crystal; space group; case; theory; remark; result
Sr2Pd4P3Sb; P-4m2; neutral Sb interstitial, 30-atom cell; r²SCAN+SOC; -; average DOS within approximately ±0.4 eV of the Fermi level 0.343 states/eV per atom
Ni3AgAl4; P4/mmm; (110) surface, 4.1 Å film; r²SCAN; -; surface energy per unit area 1.55 J m-2
Nb₅Ge₂Sb; I4/mcm; neutral Nb vacancy (4-fold site), 32-atom cell, chemical potentials of the pure elements; r²SCAN; -; defect formation enthalpy ΔHf 1.61 eV
Nb₆WC₂N₅; P1; neutral Nb vacancy (site 1 of 6), 28-atom cell, chemical potentials of the pure elements; r²SCAN+D3(BJ); doubtful: it includes the strain energy of another functional's geometry; defect formation enthalpy ΔHf 4.30 eV